Simulation summary

RPBE on rescaled r²SCAN geometries gives cleavage fracture on a (111) plane decorated with Ti_Cu substitutional defects in cubic Cu (Fm-3m, no. 225) (titanium sheet concentration 4.52/nm², equivalent to 1 in every 4 primitive planar cells, neutral supercell, split at an interlayer distance of 2.06 Å) (remark: not checked against measurements) a change in the rigid work of separation per Ti atom (from the pure crystal's) of 0.13 eV, a peak traction (in rigid separation, estimated at r2SCAN's peak opening) of 17.7 GPa and a relative change in the peak traction (from the pure crystal's, estimated at r2SCAN's peak opening) of 1.9 %.